Q: What does DFT (PBEsol) give for the (0001) surface plane of trigonal SrCd2As2 [P-3m1] (slab thickness = 14.7 Å)?
A: The surface energy per unit area is 0.52 J/m^2.

Task: estimate the rev-vdW-DF2 result for a two-dimensional structure of monoclinic Ge2BiSb3Te8 [Pm] (1L) (remark: doubtful).
Answer: ionization potential (IP) 5.34 eV

Q: What does DFT (PBEsol) give for the (001) surface plane of TiO2(B) (slab thickness = 12.5 Å)?
A: The avg. NN distance rNN is 1.848 Å, the distance between the top and bottom atomic planes of the slab is 10.86 Å and the shortest interatomic contact is 1.773 Å.

Task: estimate the PW91 result for the (10-10) surface plane of trigonal In5GaP6 [P31m] (slab thickness = 6.2 Å) (remark: doubtful: it includes the strain energy of another functional's geometry).
Answer: surface energy per unit area 0.59 J/m^2

Task: estimate the DFT (PBE) result for orthorhombic TiSiGe [F222].
Answer: density of states within about 0.2 eV of the Fermi energy 0.364 states/eV per atom

Q: What does DFT (PBEsol) give for a two-dimensional structure of ordered In0.5Ga0.5S (remark: doubtful)?
A: The ionization potential (IP) is 6.37 eV.

Q: What does DFT (PBE) give for NaYBi [I4/mmm]?
A: The length of lattice vector a is 4.487 Å and the cell length c is 17.60 Å.

Q: What does DFT (PBE) give for the (11-20) surface of YAlN2 [P3m1] (8.6 Å film)?
A: The ionization potential (IP) is 3.81 eV.

Q: What does WC give for an I-for-Se substitution (I_Se) (site 1 of 3) in a sheet of Sb2Se3 (with 8.33% iodine) (remark: doubtful)?
A: The electron affinity χ is 4.31 eV.

Task: estimate the DFT-LDA result for the (11-20) surface of SiGe [R-3m] (6.0 Å film, hydrogen-capped).
Answer: ionization potential (IP) 4.81 eV

Q: What does PET-OMat-S (machine-learned potential) give for tetragonal TiAu3 [I4/mmm]?
A: The V/N is 17.3 Å^3/atom.

Q: What does r2SCAN meta-GGA give for the (10-11) surface of hexagonal GeSb2Te4 [R-3m] (7.5 Å film) (remark: doubtful)?
A: The density of states within about 0.2 eV of the Fermi energy is 0.555 states/eV per atom.